## amorphous InGaZnO4 with a low mass density of 4.75 g cm⁻³, O atom (bonded to 2 In, 1 Ga and 1 Zn; 2.95 Å from the defect) at an O vacancy holding one H (charge +1; as H on metal; the missing O was bonded to 2 In and 1 Ga; nearest metals Ga at 1.9 Å, In at 2.1 Å, In at 2.5 Å, Ga at 3.3 Å and In at 3.7 Å)
r²SCAN results
remark: such values missed their lab check; a learned potential made the glass
NQCC C_Q for ¹⁷O: 2.17 MHz
asymmetry parameter η of the electric field gradient tensor: 0.52

## In-Ga-Zn oxide (amorphous, 4:2:3 metal atomic ratio), O atom (bonded to 2 In and 1 Ga; to 3 In and 1 Ga without the defect; 2.34 Å from the defect) at an O vacancy (charge +2; the missing O was bonded to 2 In, 1 Ga and 1 Zn; nearest metals Ga at 2.1 Å, In at 2.4 Å, In at 2.5 Å, Zn at 2.7 Å and In at 3.0 Å)
HSE06 on r²SCAN geometries results
remark: such values missed their lab check; a learned potential made the glass
NQCC C_Q for ¹⁷O: 3.73 MHz

## amorphous In-Ga-Zn oxide (In:Ga:Zn = 1:3:6), O atom (bonded to 2 Ga and 2 Zn; 2.52 Å from the defect) at interstitial H (charge -1; as H on metal; nearest metals Ga at 1.6 Å, Zn at 1.9 Å, Ga at 2.5 Å, Zn at 3.2 Å and Zn at 3.5 Å)
LAK on r²SCAN geometries results
remark: such values missed their lab check; a learned potential made the glass; usually not the lowest form at this charge
NQCC C_Q for ¹⁷O: -2.29 MHz

## a-InGaO (In:Ga = 1:1), O atom (bonded to 1 In and 2 Ga; 3.16 Å from the defect) at interstitial H (charge -1; as a hydroxyl; nearest metals In at 2.6 Å, In at 2.7 Å, Ga at 2.8 Å, In at 2.8 Å and In at 3.0 Å)
HSE06 on r²SCAN geometries results
remark: such values missed their lab check; a learned potential made the glass; the structure isn't a minimum in HSE06; metals trap two of the electrons, and in HSE06 such forms are almost never as stable as charge +1; includes a lasting rearrangement of the glass
NQCC C_Q for ¹⁷O: 4.91 MHz